DFT results

r²SCAN+rVV10 predicts that NbRuTe4 (space group Pmn2_1, orthorhombic) has an occupation n_4d per Ru atom of 7.4, a centroid of the occupied Ru 4d PDOS (EF = 0) of -2.48 eV, an occupation n_4d per Nb atom of 4.3, a centroid of the occupied Nb 4d PDOS (EF = 0) of -2.50 eV, an occupation n_5s per Te atom of 1.8 and a centroid of the occupied Te 5s PDOS (EF = 0) of -11.36 eV.
r²SCAN+rVV10 gives C10H12N2O3 (space group P2_1, monoclinic) an average Bader volume of C of 9.5 Å3, an average Bader volume of H of 5.3 Å3, an average Bader volume of O of 18.0 Å3 and an average Bader volume of N of 13.8 Å3.